We ran r2SCAN with half a core hole on an O atom (neighbours Ga at 1.85 Å (which has 4 O), Ga at 1.88 Å (4 O), Zn at 1.94 Å (4 O)) in amorphous Ga-Zn oxide (Ga:Zn = 1:1) (defect-free, quenched sample 1, 1 eV broadening, energy scale calibrated to ZnO's measured peak) (remark: such values missed their lab check; a learned potential made the glass) and found that its oxygen K-edge photoabsorption onset (defined by σ reaching 0.25 Mb) is 532.52 eV, its E_centroid (O K-edge XAS, 528–548 eV) is 539.21 eV and its position of the only O K-edge absorption peak is 537.9 eV.
We ran r2SCAN with a full core hole on an O atom (neighbours Ga at 1.87 Å (which has 4 O), In at 2.11 Å (5 O), In at 2.19 Å (6 O); 2.53 Å from the defect) at an O vacancy (charge +2; the missing O was bonded to 3 Ga; nearest metals Ga at 1.9 Å, Ga at 2.2 Å, Ga at 2.6 Å, In at 2.8 Å and Ga at 3.1 Å) in amorphous In-Ga oxide (In:Ga = 1:2) (1 eV broadening, energy scale calibrated to ZnO's measured peak) (remark: such values missed their lab check; a learned potential made the glass; includes a lasting rearrangement of the glass) and found that its oxygen K-edge photoabsorption onset (defined by σ reaching 0.25 Mb) is 531.96 eV, its E_centroid (O K-edge XAS, 528–548 eV) is 538.05 eV, its photon energy of the 1st of 3 absorption maxima at the oxygen K edge is 533.1 eV, its photon energy of O K-edge absorption peak 2 of 3 is 536.3 eV and its energy of the 3rd of 3 peaks in the O K-edge XAS spectrum is 544.7 eV.
We ran LAK with a full core hole on r2SCAN geometries on an O atom (neighbours Ga at 1.84 Å (which has 4 O), Ga at 1.89 Å (5 O), Zn at 2.02 Å (5 O)) in a-Ga-Zn-O (cation ratio Ga:Zn = 5:1) (quenched structure 8, no defects, broadening of 1 eV, energy axis shifted so the ZnO peak matches experiment) (remark: such values missed their lab check; a learned potential made the glass) and found that its oxygen K-edge photoabsorption onset (defined by σ reaching 0.25 Mb) is 532.61 eV, its E_centroid (O K-edge XAS, 528–548 eV) is 538.47 eV and its position of the only O K-edge absorption peak is 536.4 eV.
When an O atom (neighbours Ga at 1.81 Å (which has 4 O), In at 2.15 Å (5 O), In at 2.17 Å (7 O)) in melt-quenched amorphous InGaZnO4 (quench rate 3 K/ps) (quenched structure 6, no defects, broadening of 1 eV, energy axis shifted so the ZnO peak matches experiment) is calculated with r2SCAN with half a core hole (remark: such values missed their lab check; a learned potential made the glass), the oxygen K-edge photoabsorption onset (defined by σ reaching 0.25 Mb) is 531.45 eV, the E_centroid (O K-edge XAS, 528–548 eV) is 538.65 eV, the photon energy of the 1st of 3 absorption maxima at the oxygen K edge is 535.0 eV, the photon energy of O K-edge absorption peak 2 of 3 is 538.7 eV and the energy of the 3rd of 3 peaks in the O K-edge XAS spectrum is 544.9 eV.